When V2C (Fd-3m) is calculated with DFT-PBE (remark: doubtful: it includes the strain energy of another functional's geometry), the formation energy is -0.41 eV per atom. Measurements on V2C (phase not stated) find a formation enthalpy of -147.28 kJ/mol (298 K).
We ran PBE+D3(BJ) on WVS4 (No. 187) and found that its cell length a is 3.147 angstrom, its unit-cell edge length c is 11.86 angstrom, its crystal density is 5.930 g/cc and its nearest-neighbor distance averaged over all atoms is 2.374 angstrom.